Computed values

Q: What does PBE0-D3(BJ)/SMD//B3LYP-D4 give for the Si-N cleavage reaction in the SiN_x wet etch by aqueous H3PO4 (model cluster Si(NH2)3-NH2) (no extra explicit H2O, [etchant] = 1 M, alternative associative pathway, not the lowest found) (remark: this method missed its lab check; ωB97M-V's Si-N barriers are far below those from measured etch rates)?
A: The activation free energy at 25 °C (largest rise from the reactants or any earlier minimum) is 38.1 kJ mol⁻¹.

Q: What does ωB97M-V/SMD//B3LYP-D4 give for the aqueous cleavage of the Si-O bond of SiF3-OSn(OH)3 (a cluster model of a silicate of Sn) by HF2⁻ (3 further explicit waters, etchant at 1 mol/L, an alternative to the lowest path found, associative path) (remark: this method missed its lab check; the metal has fewer neighbors than in many solids, so may react far more easily than its film; the metal may hold too few waters; forms with a further bridge, which can be much lower, were left out)?
A: The activation free energy at 25 °C (largest rise from the reactants or any earlier minimum) is 46.0 kJ mol⁻¹.

Task: estimate the ωB97M-V/SMD//B3LYP-D4 result for the aqueous cleavage of the Ge-O bond of GeF3-OSiH3 (a cluster model of SiGe's oxide) by acid hydrolysis with H3O⁺ (3 further explicit waters, etchant at 1 mol/L, associative path) (remark: this method missed its lab check).
Answer: activation free energy at 25 °C (largest rise from the reactants or any earlier minimum) 48.6 kJ mol⁻¹, log10(k_Eyring/s⁻¹) per bond at 25 °C with 1 mol/L etchant 4.3 and log10 of the bimolecular Eyring rate constant per bond (L mol⁻¹ s⁻¹, 25 °C, dilute limit) 5.4

Task: estimate the ωB97M-V/SMD//B3LYP-D4 result for H3PO4-mediated Ge–Si bond hydrolysis in GeH3–SiH3 (SiGe cluster model) in water (reactants plus 3 explicit H2O, etchant conc. 1 M, direct non-adduct route) (remark: this method missed its lab check; ωB97M-V's barriers for Ge and SiGe are far above those from measured etch rates).
Answer: activation free energy at 25 °C (largest rise from the reactants or any earlier minimum) 194.0 kJ mol⁻¹, log10(k_Eyring/s⁻¹) per bond at 25 °C with 1 mol/L etchant -21.2 and log10 of the bimolecular Eyring rate constant per bond (L mol⁻¹ s⁻¹, 25 °C, dilute limit) -21.2

Task: estimate the ωB97M-V/C-PCM//B3LYP-D4 result for the aqueous cleavage of the Al-As bond of Al(OH)2(H2O)-AsH2 (a cluster model of AlAs) by HF (3 further explicit waters, etchant at 1 mol/L, a path on which the metal first binds the new group) (remark: this method missed its lab check; the metal has fewer neighbors than in many solids, so may react far more easily than its film; the metal may hold too few waters; ωB97M-V's barriers on metals are below measured ones).
Answer: activation free energy at 25 °C (largest rise from the reactants or any earlier minimum) 57.3 kJ mol⁻¹ and log10(k_Eyring/s⁻¹) per bond at 25 °C with 1 mol/L etchant 2.8

Q: What does r2SCAN-D4/SMD//B3LYP-D4 give for the aqueous cleavage of the Si-O bond of Si(CH3)F2-OSiH3 (a cluster model of a low-k organosilicate) by HF2⁻ (3 further explicit waters, etchant at 1 mol/L, an alternative to the lowest path found, associative path) (remark: this method missed its lab check; the vibrations don't confirm a saddle)?
A: The activation free energy at 25 °C (largest rise from the reactants or any earlier minimum) is 47.3 kJ mol⁻¹.

Task: estimate the r2SCAN-D4/SMD//B3LYP-D4 result for H3O⁺-assisted hydrolysis of In(OH)2(H2O)–AsH2 (a cluster mimicking InAs) at the In–As bond in water (explicit solvation by 4 extra waters, 1 molar etchant, hydrolytic mechanism) (remark: this method missed its lab check; the metal has fewer neighbors than in many solids, so may react far more easily than its film; the metal may hold too few waters; ωB97M-V's barriers on metals are below measured ones).
Answer: activation free energy at 25 °C (largest rise from the reactants or any earlier minimum) 82.8 kJ mol⁻¹ and log10(k_Eyring/s⁻¹) per bond at 25 °C with 1 mol/L etchant -1.7

Task: estimate the LC-ωPBE-D3(BJ)/SMD//B3LYP-D4 result for HF attack on the Si-Si bond of SiH(NH2)2-SiH3 in water (cluster model of silicon-rich silicon nitride) (associative attack at 1 molar etchant, with 3 more water molecules included explicitly) (remark: this method missed its lab check; probably overstates the barrier, as another protonated group would leave first).
Answer: activation free energy at 25 °C (largest rise from the reactants or any earlier minimum) 61.3 kJ mol⁻¹ and log10(k_Eyring/s⁻¹) per bond at 25 °C with 1 mol/L etchant 2.1

Task: estimate the DLPNO-CCSD(T)/CBS//B3LYP-D4 plus ωB97M-V/SMD solvation result for the two-HF pathway for Si–N cleavage of the silicon nitride model cluster Si(NH2)F2-NHSiH3 in water (microsolvated by 3 additional H2O, c(preassociated etchant) = 1 mol/L, associative path) (remark: this method missed its lab check; probably overstates the barrier, as another protonated group would leave first; rough, as its top isn't a saddle; ωB97M-V's Si-N barriers are far below those from measured etch rates).
Answer: activation free energy at 25 °C (largest rise from the reactants or any earlier minimum) 48.4 kJ mol⁻¹ and common logarithm of the transition-state theory (TST) rate per bond per second with 1 molar pre-associated etchant at 25 °C 4.3

Q: What does PBE0-D3(BJ)/SMD//B3LYP-D4 give for aqueous-phase H2O2 oxidation of the Ge-H bond in the Ge(GeH3)(OH)2-H cluster model of Ge (alternative to the lowest reaction path found, via single-step oxidation, 3 extra explicit waters, c(etchant) = 1 mol/L) (remark: this method missed its lab check; ωB97M-V's barriers for Ge and SiGe are far above those from measured etch rates)?
A: The activation free energy at 25 °C (largest rise from the reactants or any earlier minimum) is 126.1 kJ mol⁻¹.

Task: estimate the PBE0-D3(BJ)/SMD//B3LYP-D4 result for the aqueous cleavage of the Si-Si bond of SiH3-SiH3 (a cluster model of silicon) by HF2⁻ (4 further explicit waters, etchant at 1 mol/L, an alternative to the lowest path found, associative path) (remark: this method missed its lab check).
Answer: activation free energy at 25 °C (largest rise from the reactants or any earlier minimum) 98.0 kJ mol⁻¹

Task: estimate the LC-ωPBE-D3(BJ)/SMD//B3LYP-D4 result for the aqueous In(OH)2(H2O)-PH2 + HF reaction (In–P cleavage, InP cluster model) (1 M etchant, 6 more waters treated explicitly, bond from the metal to the incoming group forms first) (remark: this method missed its lab check; the metal has fewer neighbors than in many solids, so may react far more easily than its film; the metal may hold too few waters; ωB97M-V's barriers on metals are below measured ones).
Answer: maximum Gibbs energy rise from the reactants or any on- or off-path minimum to a later transition state at 25 °C 75.1 kJ mol⁻¹ and log10(k_Eyring/s⁻¹) per bond at 25 °C with 1 mol/L etchant -0.4

Task: estimate the PBE0-D3(BJ)/SMD//B3LYP-D4 result for the aqueous cleavage of the Si-O bond of SiF3-OAl(OH)2(H2O) (a cluster model of a silicate of Al) by OH⁻ (3 further explicit waters, etchant at 1 mol/L, associative path) (remark: this method missed its lab check; rough, as its top isn't a saddle; the metal has fewer neighbors than in many solids, so may react far more easily than its film; the metal may hold too few waters; forms with a further bridge, which can be much lower, were left out).
Answer: activation free energy at 25 °C (largest rise from the reactants or any earlier minimum) 32.1 kJ mol⁻¹ and log10(k_Eyring/s⁻¹) per bond at 25 °C with 1 mol/L etchant 7.2

Q: What does ωB97M-V/SMD//B3LYP-D4 give for the wet-etch step in which F⁻(aq) cleaves the B-O bond of B(OH)2-OSi(OH)3 (model cluster for borosilicate glass) (1 further explicit water, etchant at 1 mol/L, associative path) (remark: this method missed its lab check; with so few waters the barrier may be far off)?
A: The activation free energy at 25 °C (largest rise from the reactants or any earlier minimum) is 76.8 kJ mol⁻¹, the log10(k_Eyring/s⁻¹) per bond at 25 °C with 1 mol/L etchant is -0.7 and the log10 of the bimolecular Eyring rate constant per bond (L mol⁻¹ s⁻¹, 25 °C, dilute limit) is 5.6.

Q: What does ωB97M-V/SMD//B3LYP-D4 give for the reaction of the HF2⁻ anion with Si(OH)F2–OSiH3 (model compound for SiO2) that cleaves the Si–O linkage in water (associative attack at 1 molar etchant, with 6 more water molecules included explicitly) (remark: this method missed its lab check)?
A: The activation free energy at 25 °C (largest rise from the reactants or any earlier minimum) is 29.2 kJ mol⁻¹ and the log10 of the bimolecular Eyring rate constant per bond (L mol⁻¹ s⁻¹, 25 °C, dilute limit) is 7.7.

Task: estimate the LC-ωPBE-D3(BJ)/SMD//B3LYP-D4 result for F⁻-induced Si–H bond scission in the SiGe model cluster SiH(GeH3)(OH)–H in water (associative attack at 1 molar etchant, with 3 more water molecules included explicitly) (remark: this method missed its lab check; rough, as its top isn't a saddle).
Answer: activation free energy at 25 °C (largest rise from the reactants or any earlier minimum) 93.3 kJ mol⁻¹ and log10(k_Eyring/s⁻¹) per bond at 25 °C with 1 mol/L etchant -3.6

Q: What does ωB97M-V/SMD//B3LYP-D4 give for the water-driven breaking of the Si–O bond in Si(OH)3–OPO(OH)2 (model cluster for PSG) in aqueous solution, promoted by NH3 (associative alternative to the lowest reaction path identified, at 1 M etchant with 3 more explicit waters) (remark: this method missed its lab check)?
A: The activation free energy at 25 °C (largest rise from the reactants or any earlier minimum) is 52.3 kJ mol⁻¹.

Task: estimate the ωB97M-V/SMD//B3LYP-D4 result for the aqueous Ge(OH)3-OGe(OH)3 + H3PO4 reaction (Ge–O cleavage, GeO2 cluster model) (associative alternative to the lowest reaction path identified, at 1 M etchant with 2 more explicit waters) (remark: this method missed its lab check).
Answer: activation free energy at 25 °C (largest rise from the reactants or any earlier minimum) 38.9 kJ mol⁻¹

Task: estimate the ωB97M-V/C-PCM//B3LYP-D4 result for aqueous-phase oxidation of the Ge-Ge bond of GeH(OH)2-GeH3 (Ge cluster model) by H2O2 + NH3 (3 more explicit waters, c(etchant) = 1 mol/L, etchant preassembled, oxidation in multiple steps) (remark: this method missed its lab check; ωB97M-V's barriers for Ge and SiGe are far above those from measured etch rates).
Answer: activation free energy at 25 °C (largest rise from the reactants or any earlier minimum) 100.6 kJ mol⁻¹ and common logarithm of the transition-state theory (TST) rate per bond per second with 1 molar pre-associated etchant at 25 °C -4.8

Task: estimate the r2SCAN-D4/SMD//B3LYP-D4 result for the aqueous oxidation of the Si-Si bond of SiF3-SiF3 (a cluster model of silicon) by peracetic acid (3 further explicit waters, etchant at 1 mol/L, multistep oxidation) (remark: this method missed its lab check).
Answer: maximum Gibbs energy rise from the reactants or any on- or off-path minimum to a later transition state at 25 °C 20.4 kJ mol⁻¹ and log10(k_Eyring/s⁻¹) per bond at 25 °C with 1 mol/L etchant 9.2

Q: What does ωB97M-V/C-PCM//B3LYP-D4 give for the Si etch reaction in which OH⁻(aq) accompanied by N(CH3)4⁺(aq) cleaves the Si-Si bond of the model cluster SiHF2-SiH3 (microsolvated by 3 additional H2O, c(preassociated etchant) = 1 mol/L, associative path) (remark: this method missed its lab check)?
A: The activation free energy at 25 °C (largest rise from the reactants or any earlier minimum) is 47.9 kJ mol⁻¹ and the common logarithm of the transition-state theory (TST) rate per bond per second with 1 molar pre-associated etchant at 25 °C is 4.4.

Q: What does r2SCAN-D4/SMD//B3LYP-D4 give for the reaction in water of the HF2⁻ anion with the silicon nitride model compound Si(OH)3-NH2 to break the Si–N bond (associative attack at 1 molar etchant, with 6 more water molecules included explicitly) (remark: this method missed its lab check; ωB97M-V's Si-N barriers are far below those from measured etch rates)?
A: The activation free energy at 25 °C (largest rise from the reactants or any earlier minimum) is 26.6 kJ mol⁻¹ and the log10(k_Eyring/s⁻¹) per bond at 25 °C with 1 mol/L etchant is 8.1.

Task: estimate the LC-ωPBE-D3(BJ)/SMD//B3LYP-D4 result for the aqueous-phase scission of the Si–Si bond in SiH3-SiH3 (a molecular model of silicon) by HF (no further explicit waters, etchant at 1 mol/L, direct path with no adduct) (remark: this method missed its lab check).
Answer: activation free energy at 25 °C (largest rise from the reactants or any earlier minimum) 189.6 kJ mol⁻¹ and log10(k_Eyring/s⁻¹) per bond at 25 °C with 1 mol/L etchant -20.4

Q: What does LC-ωPBE-D3(BJ)/SMD//B3LYP-D4 give for the H3PO4-promoted aqueous hydrolysis of the Si-Si bond of SiH2F-SiH3 (Si cluster model) (associative attack at 1 molar etchant, with 3 more water molecules included explicitly) (remark: this method missed its lab check; the vibrations don't confirm a saddle)?
A: The activation free energy at 25 °C (largest rise from the reactants or any earlier minimum) is 115.8 kJ mol⁻¹ and the log10(k_Eyring/s⁻¹) per bond at 25 °C with 1 mol/L etchant is -7.5.